DFT results

The (010) surface of Ag2CdSiTe3Se (Cm) was studied in the study of adsorption in HSE06 (starting from r2SCAN+rVV10's structures), where its adsorption energy of CO by HSE06 equals -0.11 eV.

Rb2SnTe5 (I4/mcm) was studied in r2SCAN+rVV10, where its energy of the cheapest swap of two unlike atoms equals 1.45 eV.